[PET-OMat-S (machine-learned potential)] V3Cr5 [P4/mmm], (110) surface, 8.1 Å film: surface formation energy = 3.00 J/m^2
[PET-OMat-S (machine-learned potential)] Ti2TaNb8 [C2/m], (100) surface, 11.6 Å film: surface formation energy = 2.07 J/m^2
[PBEsol] Hg2ZnSeTe2 [Cm], (010) surface, 4.4 Å film: surface formation energy = 0.18 J/m^2
[HSE06] RbSiH₃(100) surface [P2₁/m, monoclinic], 13.8 Å slab: surface formation energy = 0.14 J/m^2